Calculated properties

At the DFT-PBE level, ordered CuTe₀.₅Se₀.₅ (P6̄m2) (remark: without LO-TO splitting) shows a highest Γ-point phonon frequency of 170 cm⁻¹.
According to MACE-MPA-0 (machine-learned potential), Au₂NiPt (P6̄m2) (remark: without LO-TO splitting) has a highest Γ-point phonon frequency of 194 cm⁻¹.
According to CHGNet 0.3.0 (machine-learned potential), CdLa₂O₆Ti (Fm3̄m) (remark: without LO-TO splitting) has a highest Γ-point phonon frequency of 827 cm⁻¹.
According to SevenNet-0 (machine-learned potential), NbSe₅Ta (Pm) (remark: without LO-TO splitting) has a highest Γ-point phonon frequency of 263 cm⁻¹.
At the MACE-MPA-0+D3(BJ) (machine-learned potential) level, CuPt-ordered GaP₀.₅As₀.₅ (R3m) (+0.5% uniaxial strain along [11-20]) (remark: without LO-TO splitting) shows a highest Γ-point phonon frequency of 347 cm⁻¹.
According to DFT-PBEsol, a two-dimensional crystal of SnTe₂Zn (+3% biaxial strain in its plane) (remark: without LO-TO splitting) has a highest Γ-point phonon frequency of 197 cm⁻¹.
According to PW91, ordered Sn₀.₅Si₀.₅O₂ (Cmmm) (remark: without LO-TO splitting) has a highest Γ-point phonon frequency of 805 cm⁻¹.
According to DFT-r2SCAN, AgTh₂ (I4/mcm) (on the lattice of Th2Cu) (remark: without LO-TO splitting) has a highest Γ-point phonon frequency of 174 cm⁻¹.
According to MACE-MPA-0 (machine-learned potential), In3Ga5N8 (Pm) (remark: without LO-TO splitting) has a highest Γ-point phonon frequency of 642 cm⁻¹.
According to DFT-PBE, TiNiAl2 (P3m1) (remark: without LO-TO splitting) has a highest Γ-point phonon frequency of 328 cm⁻¹.
According to MACE-MPA-0 (machine-learned potential), C₂Fe₃Ga₂Nb₃ (P4̄m2) (remark: without LO-TO splitting) has a highest Γ-point phonon frequency of 687 cm⁻¹.
At the DFT-PBEsol level, MoNa₂O₆Sn (R3̄) (remark: without LO-TO splitting) shows a highest Γ-point phonon frequency of 864 cm⁻¹.
At the DFT-r2SCAN level, ordered HgSe₀.₄Te₀.₆ (I4̄m2) (remark: without LO-TO splitting) shows a highest Γ-point phonon frequency of 152 cm⁻¹.
At the GFN1-xTB (tight binding) level, ordered Ge₀.₈₇₅Si₀.₁₂₅ (P3m1) (-2.25% uniaxial strain along [11-20]) (remark: without LO-TO splitting) shows a highest Γ-point phonon frequency of 326 cm⁻¹.
At the MACE-MPA-0+D3(BJ) (machine-learned potential) level, ordered Mg₂Hf₀.₅Ti₀.₅S₄ (P222₁) (remark: without LO-TO splitting) shows a highest Γ-point phonon frequency of 391 cm⁻¹.
According to PW91, a two-dimensional crystal of MoSSe (remark: without LO-TO splitting) has a highest Γ-point phonon frequency of 364 cm⁻¹.
According to PET-OMat-S (machine-learned potential), Al₄CuIr (I422) (remark: without LO-TO splitting) has a highest Γ-point phonon frequency of 329 cm⁻¹.
According to DFT (LDA), a sheet of BSb (+2% biaxial strain in its plane) (remark: without LO-TO splitting) has a highest Γ-point phonon frequency of 676 cm⁻¹.
At the DFT-PBEsol level, MgZnO2 (R-3m) (-1% uniaxial strain along [0001]) (remark: without LO-TO splitting) shows a highest Γ-point phonon frequency of 538 cm⁻¹.
At the MACE-MPA-0+D3(BJ) (machine-learned potential) level, ordered PbZr₀.₅Ti₀.₅O₃ (Pmm2) (remark: without LO-TO splitting) shows a highest Γ-point phonon frequency of 702 cm⁻¹.
At the Stillinger-Weber (force field) level, a two-dimensional crystal of SSeW (remark: without LO-TO splitting) shows a highest Γ-point phonon frequency of 483 cm⁻¹.
According to DFT-PBEsol, TiSi3O8 (Cmmm) (remark: without LO-TO splitting) has a highest Γ-point phonon frequency of 897 cm⁻¹.
According to MACE-MPA-0+D3(BJ) (machine-learned potential), S₈Sn₃Zr (C2/m) (remark: without LO-TO splitting) has a highest Γ-point phonon frequency of 340 cm⁻¹.
According to PET-OMAD-S+D3(BJ) (machine-learned potential), ordered WS₁.₅Se₀.₅ (Pmm2) (-1% uniaxial strain along [001]) (remark: without LO-TO splitting) has a highest Γ-point phonon frequency of 432 cm⁻¹.